Simulation summary

Mg2Cd2HgTe5 (space group R3m) (at 3 GPa) was studied in r2SCAN, where its lowest q = 0 optical phonon frequency ν_opt (minus sign if imaginary) equals 15.70 cm⁻¹. Within LDA, GaBiO4 (space group Cmmm) (+6.75% shear strain between [100] and [001]) (remark: doubtful) is found to have a lowest q = 0 optical phonon frequency ν_opt (minus sign if imaginary) of 75.70 cm⁻¹.